Calculated properties

According to LDA, a neutral vacancy on the P sublattice (next to 3 Ga and 1 In) in InGa2P3 (P2) (pure-element reservoirs, 24-atom supercell) (remark: doubtful: it includes the strain energy of another functional's geometry) has a ΔEf of 2.83 eV.
According to r²SCAN+D3(BJ)-ATM, Ag5InSn (P4/mmm) has an electronic DOS in a window of about ±0.4 eV centered on the Fermi energy of 0.357 states/eV per atom.
At the LDA level, TiBrCl (Cm) (remark: doubtful: it includes the strain energy of another functional's geometry) shows an enthalpy of mixing ΔH_mix from the R3m end members TiCl2 and TiBr2 of 5.105 meV per atom.
At the LDA level, neutral Hg on the Te site (site 4 of 6) in Cd3HgZn2Te6 (P3m1) (pure-element reservoirs, 36-atom supercell) (remark: doubtful: it includes the strain energy of another functional's geometry) shows a ΔEf of 2.57 eV.
According to HSE06, MgZn3Cd2S2Se4 (Cm) has a computed bandgap energy of 2.19 eV.
According to TM, a nanosheet of ZrSnS4 (Cm) (1-layer-thick film) has an EA of 6.13 eV.
At the PBEsol level, the Fe6Co(0001) surface (R-3m) (film thickness 11.3 Å) shows a specific surface energy of 3.20 J/m2.
According to r²SCAN+rVV10, PbTe3 (P4/nmm) has an electronic DOS in a window of about ±0.2 eV centered on the Fermi energy of 0.466 states/eV per atom.